First-principles data

Sn substituting for one Pd atom in the first layer of the Pd(100) surface by RPBE on rescaled rev-vdW-DF2 geometries (remark: the same calculation in rev-vdW-DF2 missed its lab check on pure metals) -> substitution energy E_sub (Sn from solid α-Sn, Pd to solid Pd) -2.28 eV, energy of segregation from the corresponding site 3.9 Å deep to this site (negative if favorable) -0.14 eV
substitutional Si at a site 4.1 Å below the Cu(111) surface by BEEF-vdW on rescaled rev-vdW-DF2 geometries (remark: the same calculation in rev-vdW-DF2 missed its lab check on pure metals) -> substitution energy E_sub (Si on the Cu site, elemental solid reference states) -0.19 eV
single Mo_Al defect 5.8 Å beneath the Al-terminated RuAl(100) surface by RPBE on rescaled rev-vdW-DF2 geometries (remark: the same calculation in rev-vdW-DF2 missed its lab check on pure metals) -> substitution energy E_sub (Mo on the Al site, elemental solid reference states) 0.58 eV
Mo_Ru in RuSi(110) (CsCl type, Ru/Si termination, depth 4.2 Å) by RPBE on rescaled rev-vdW-DF2 geometries (remark: the same calculation in rev-vdW-DF2 missed its lab check on pure metals) -> substitution energy E_sub (Mo on the Ru site, elemental solid reference states) 1.11 eV